Simulation summary

2H-CuYO₂ (space group P6₃/mmc) / LDA (remark: doubtful: it includes the strain energy of another functional's geometry) / energy of formation -2.60 eV/atom
Hf3ZrGaSi (space group C2) / PET-MAD-S 1.6 (machine-learned potential) / transverse speed of sound in a polycrystal 2.657 km/s / elastic Debye temperature 326.5 K
ordered Mg₀.₈Zn₀.₂Se (space group I4̄m2), (1 0 0) surface, film thickness 8.3 Å / PET-OMat-S (machine-learned potential) / surface energy 0.41 J/m2
Ni₄Ti (space group I4/m) / r²SCAN / energy of formation -0.26 eV/atom
Sc₅As₄Se (space group I4/m) / PBEsol / volume 19.8 Å³/atom
half-Heusler BiMgLi / PBEsol+D3 / volume 25.0 Å³/atom
Bi₇La₃, (010) film, thickness ≈ 13 Å / HSE06 / density of states within about 0.2 eV of the Fermi level 0.433 states/eV per atom
ordered Cr₃Sn₀.₇₅Si₀.₂₅ (space group Fm3̄) / r²SCAN+rVV10 / density of states within about 0.4 eV of the Fermi level 0.836 states/eV per atom / energy of mixing from Cr3Si and Cr3Sn in the Pm-3n structure 5.254 meV/atom
GaRbP (space group C2/m), Te-for-P substitution, 1 in every 12 substituted / r²SCAN+rVV10 / computed widest gap near the Fermi level 0.459 eV / computed gap between filled and empty levels 0.000 eV
In₂Rh (space group P4/mmm) / HSE06 / density of states within about 0.4 eV of the Fermi level 0.391 states/eV per atom
Ru₂MoNb₃ (space group Cmmm), (1 0 0) surface, film thickness 8.9 Å / r²SCAN-L / work function 4.42 eV
LiNaBa₂Te₂F₂ (space group P4̄m2) / PET-MAD-S 1.6 (machine-learned potential) / volume 26.2 Å³/atom
Tl₂BeSiTe₄ (space group I4̄2m) / PBEsol / energy of formation -0.21 eV/atom
AlCu₂Co₂ (space group I4/mmm), (0 0 1) surface, film thickness 21.3 Å / PBEsol / work function 4.59 eV
GaAuAg₂F₆ (space group C2/m), neutral O interstitial, 30-atom supercell / SOGGA / computed widest gap near the Fermi level 0.202 eV / computed gap between filled and empty levels 0.202 eV
BiCdRbBr₆ (space group P312) / LAK (remark: doubtful: it includes the strain energy of another functional's geometry) / energy of formation -1.35 eV/atom
GaAg₂Y₃ (space group C2/m) / r²SCAN / bulk modulus 72 GPa
Co₂HfBGe (space group I4mm) / PBEsol (remark: doubtful: it relaxed to a cell whose proportions differ from the given one's by over 8%) / computed band gap 0.00 eV
In₅N₃As₂ (space group R3̄m) / PET-OMat-S (machine-learned potential) / elastic constant C44 48.15 GPa / Poisson's ratio (Hill average) 0.344 / longitudinal speed of sound in a polycrystal 4.350 km/s / transverse speed of sound in a polycrystal 2.121 km/s / elastic Debye temperature 275.6 K
GaBNP, In-for-Ga substitution in a sheet, 1 in every 8 substituted / HISS / computed widest gap near the Fermi level 2.623 eV / computed gap between filled and empty levels 2.623 eV
CdCN₂ (cadmium cyanamide) (space group R3̄m), As-for-N substitution, 1 in every 16 substituted / r²SCAN / computed widest gap near the Fermi level 1.904 eV / computed gap between filled and empty levels 1.904 eV
Zn₃HgCd₂S₆ (space group P3m1), In-for-Zn substitution (site 1 of 3), 1 in every 12 substituted / HSE06 / computed widest gap near the Fermi level 1.379 eV / computed gap between filled and empty levels 0.000 eV
Ag₄Pt₃ (space group R3), Mg-for-Ag substitution (site 1 of 2), 1 in every 16 substituted / vdW-DF3-opt2 / substitution energy -1.59 eV
cadmoselite (cadmium selenide), vanadium-for-Cd substitution, 1 in every 18 substituted / PBEsol (remark: doubtful) / substitution energy 1.17 eV